C1 Ga2 Sc4 (#139) by vdW-DF-cx -> mean density of states in a window of roughly ±0.2 eV centred on EF 0.469 states/eV per atom
C7H4NiO2S7 (C2/c) by DSH -> calculated direct gap Eg,dir 1.192 eV